Calculations on CuIn₅Te₈ [P4̄2m] (at 300 kelvin) with r2SCAN+rVV10 yield a cubic forces at classical thermal displacements percent of harmonic of 21, a four phonon percent of heat carrying phonons scattering of 13 and a tunnelling percent of conductivity of 4.
Calculations on CuPt-ordered In₂AsP with DFT-HSE06 yield an electronic permittivity of 10.2, a refractive index of 3.20, a birefringence of 0.012, a reflectance below the gap of 0.274 and an electronic polarisability of 19.3 Å³ per formula unit.
Calculations on Rb2Li14Pb3O14 [Immm] with DFT-r2SCAN yield a static dielectric constant of 11.0.
With r2SCAN and r2SCAN+rVV10, we obtain for BaSrAuAs [F4̄3m] a largest Pockels coefficient of 1.93 pm/V, a largest n3r of 130 pm/V, a largest n3r over the permittivity along the field of 4.21 pm/V and a refractive index of 4.064.